Calculated properties

r²SCAN+SOC predicts that Bi3InS6 (space group Cmc21) (remark: The undoped crystal's own electrons and holes change the coefficient by 10 μV/K or more up to 10¹⁸ per cm³ at 900 K, and the second set's often at heavier doping and lower temperature too. Those values hang on the gap, and on giving electrons and holes the same relaxation time. r2SCAN usually makes a gap too narrow. HSE06 gives these bands a gap of 1.46 eV) has a undoped Seebeck coefficient with scattering by density of states (600 K) of -779 μV/K and a undoped Seebeck coefficient with scattering by density of states (900 K) of -533 μV/K.